Q: What does r²SCAN+rVV10 give for H2O adsorbed on a full inhibitor layer of 2,2,6,6-tetramethyl-3,5-heptanedione (enol) (bound by Hthd → C11H19O2* + ½ H2; 1.9 per nm²) on bare (0001) face of ruthenium (1.57 nm² cell) (remark: the reference surface relaxed to a lower form)?
A: The shortest O–Ru distance between the molecule and the surface (O in the molecule, Ru in the surface) is 2.24 Å, the shortest H–O distance between the molecule and the surface (H in the molecule, O in the surface) is 1.64 Å, the relative lengthening of the molecule's most elongated O-H bond upon adsorption is 4 % and the Bader net charge of the adsorbate is 0.06 e.

Task: estimate the r²SCAN+rVV10 result for H2O adsorbed on a full inhibitor layer of butanethiol (bound by BuSH + OH* → C4H9S* + H2O; 3.8 per nm²) on amorphous RuO₂ film on Ru(0001) bearing 3.8 OH/nm² (model of the native oxide on Ru) (1.57 nm² cell) (remark: its electronic state is in doubt; one patch of a glass that a learned potential made).
Answer: shortest O–Ru distance between the molecule and the surface (O in the molecule, Ru in the surface) 2.12 Å, shortest H–O distance between the molecule and the surface (H in the molecule, O in the surface) 1.56 Å, relative lengthening of the molecule's most elongated O-H bond upon adsorption 6 % and Bader net charge of the adsorbate 0.07 e